Ru(PF2)2(PF3)2(a) → Ru(PF2)2(PF3)(a) + PF3(a) on the ruthenium (0001) surface was studied in rev-vdW-DF2 (remark: this method missed its lab check), where its activation barrier from the adsorbed reactant equals 0.65 eV.

CH2CCO(a) → CH2C(a) + CO(a) on the rhodium (111) surface was studied in rev-vdW-DF2 (remark: this method missed its lab check), where its activation barrier from the adsorbed reactant equals 0.16 eV and its energy of the transition state relative to the gas-phase reactant equals -2.95 eV.

Within rev-vdW-DF2, the reaction Co(CO)3(NO)* → Co(CO)3* + NO* on Co(0001) (remark: this method missed its lab check; a ligand is bound by another atom than usual; it probably has a faster way to split) is found to have an activation barrier from the adsorbed reactant of 0.26 eV.

the F-transfer step from adsorbed Al(CH3)2F to the Mo(321) surface, Al(CH3)2F* → Al(CH3)2* + F* was studied in r²SCAN+rVV10//rev-vdW-DF2 (remark: the same calculation in rev-vdW-DF2 missed its lab check), where its activation barrier from the adsorbed reactant equals 0.24 eV and its energy of the transition state relative to the gas-phase reactant equals -2.59 eV.

CH3C(C)(CH3)NH2(a) → CH3C(C)CH3(a) + NH2(a) on the iridium (111) surface was studied in optB88-vdW//rev-vdW-DF2 (remark: the same calculation in rev-vdW-DF2 missed its lab check), where its activation barrier from the adsorbed reactant equals 0.89 eV.

Ni(PF3)4* dissociation to Ni(PF3)3* + PF3* on Si-precovered NiSi(111) (Ni/Si termination, 13.0 Si adatoms nm⁻²) (1.54 nm² cell) was studied in RPBE//rev-vdW-DF2 (remark: the surface itself rearranges; the search may have missed a lower arrangement of the layer; the reactant is unbound in this method, so this means little), where its activation barrier from the adsorbed reactant equals 1.12 eV.

Within rev-vdW-DF2, the reaction Al(acac)* → Al* + acac* on Al/Co-terminated CoAl(110) (acac: acetylacetonate) (remark: this method missed its lab check) is found to have an activation barrier from the adsorbed reactant of 1.79 eV.

the reaction cyclo[CH(SiH)CHCHCHCH]* → cyclo[CH(Si)CHCHCHCH]* + H* on Si-terminated hexagonal MoSi2(10-11) was studied in rev-vdW-DF2 (remark: this method missed its lab check), where its activation barrier from the adsorbed reactant equals 0.15 eV.

Within RPBE//rev-vdW-DF2, surface decomposition of SiBrCl* to SiBr* + Cl* on the Si termination of tetragonal-phase WSi2(112) is found to have an activation barrier from the adsorbed reactant of 0.32 eV.

the reaction SiC* → C* + Si* on Si-terminated PtSi(011) (axes b < a < c) was studied in RPBE//rev-vdW-DF2, where its activation barrier from the adsorbed reactant equals 1.11 eV.

the reaction Mo(CH3NCH2)* → Mo* + CH3NCH2* on Mo/N-terminated β-Mo2N(001) was studied in optB88-vdW//rev-vdW-DF2 (remark: the same calculation in rev-vdW-DF2 missed its lab check; the barrier may be too low, as DFT didn't follow the whole path), where its activation barrier from the adsorbed reactant equals 0.63 eV.

SiClN(CH3)2(ads) → N(CH3)2(ads) + SiCl(ads) on NiSi2(111) with Si termination was studied in r²SCAN+rVV10//rev-vdW-DF2 (remark: the same calculation in rev-vdW-DF2 missed its lab check), where its activation barrier from the adsorbed reactant equals 0.53 eV.